DFT results

r2SCAN gives VPdAl2 (space group P4/mmm) a λ at the reflectance dip of 400 nm and a reflectance at the local minimum of the reflection spectrum of 47 %.
r2SCAN predicts that cubic NaHg<sub>3</sub>F<sub>8</sub> (space group Pm-3m, #221) has a DOS(E<sub>F</sub>) (with SOC) of 1.07 per eV per atom.
HSE06 gives RbPtUS3 (space group Cmcm) a theoretical direct gap E<sub>g</sub>^dir of 0.59 eV.
r2SCAN gives monoclinic Ba<sub>16</sub>Pt<sub>3</sub>Au<sub>5</sub> (space group Cm, #8) a DOS(E<sub>F</sub>) (with SOC) of 0.54 per eV per atom.